Simulation summary

When Sr2Re3O12Cl (P-1) is calculated with r2SCAN, of the electrons alone, at long wavelengths, the real part of the refractive index is 1.620 and the optical anisotropy Δn is 0.042.

When K2 Nb1 O6 Ta1 (R3m) is calculated with r2SCAN, of the electrons alone, at long wavelengths, the real part of the refractive index is 2.218 and the optical anisotropy Δn is 0.051. Measurements on KTa0.5Nb0.5O3 (alloy) find a refractive index of 2.275 (film, at 488 nm).

When Pb2CdO2I2 (C2/m) is calculated with r2SCAN, of the electrons alone, at long wavelengths, the real part of the refractive index is 2.405 and the optical anisotropy Δn is 0.190.

We ran r2SCAN, of the electrons alone, at long wavelengths on MgScAl3SiN6 (P21) and found that its real part of the refractive index is 2.146 and its optical anisotropy Δn is 0.051.

When Na2 Se4 Si1 Tl2 (C2/c) is calculated with r2SCAN, of the electrons alone, at long wavelengths, the real part of the refractive index is 2.424 and the optical anisotropy Δn is 0.315.

We ran r2SCAN, of the electrons alone, at long wavelengths on Mg2 Si1 Te4 (Pnma) and found that its real part of the refractive index is 2.711 and its optical anisotropy Δn is 0.189.

We ran r2SCAN, of the electrons alone, at long wavelengths on B3 K1 Na2 O6 (P21/c) and found that its real part of the refractive index is 1.537 and its optical anisotropy Δn is 0.106.

We ran r2SCAN, of the electrons alone on LuYCl3 (C2/m) and found that its real part of the refractive index is 2.537 and its optical anisotropy Δn is 0.661.

We ran PBEsol, of the electrons alone, at long wavelengths on Na1 O3 V1 (R-3) and found that its real part of the refractive index is 2.187 and its optical anisotropy Δn is 0.639. When Na1 O3 V1 (β, metamunirite, Pnma) is measured, the refractive index is 1.78 (at 589 nm, least principal value).

We ran PBEsol, of the electrons alone, at long wavelengths on Ca3 O6 W1 (R3) and found that its real part of the refractive index is 2.055 and its optical anisotropy Δn is 0.022.

We ran r2SCAN, of the electrons alone, at long wavelengths on Hf1 S3 Sr1 (Pnma) and found that its real part of the refractive index is 2.556 and its optical anisotropy Δn is 0.234.

We ran r2SCAN, of the electrons alone on Li2PoO3 (C2/m) and found that its real part of the refractive index is 2.197 and its optical anisotropy Δn is 0.364.

We ran r2SCAN, of the electrons alone, at long wavelengths on Ag1 Cl2 Cs3 (P4/mmm) and found that its real part of the refractive index is 2.027 and its optical anisotropy Δn is 0.288.

We ran r2SCAN, of the electrons alone, at long wavelengths on huntite-type TmAl3(BO3)4 and found that its real part of the refractive index is 1.751 and its optical anisotropy Δn is 0.072.

When Cl1 Pb1 S1 Tl1 (Cmc21) is calculated with r2SCAN, of the electrons alone, at long wavelengths, the real part of the refractive index is 2.699 and the optical anisotropy Δn is 0.209.

When monoclinic LaTaO4 is calculated with r2SCAN, of the electrons alone, at long wavelengths, the real part of the refractive index is 2.174 and the optical anisotropy Δn is 0.050.